Within r2SCAN+rVV10, Rb4Ac3ScS8 (space group No. 166) is found to have a sulfur 3p occupation number per atom of 4.9 and a sulfur 3p band centre (filled states only, valence band top at zero) of -1.04 eV.